Simulation summary

compound	system	functional	distance from P to C (the 4 nearest C) [Å]	stretching force constant between P and C (the 4 nearest C) [eV/Å²]
3C-SiC	phosphorus atom occupying a silicon lattice site, charge +1	DFT (PBEsol)	1.82	10.1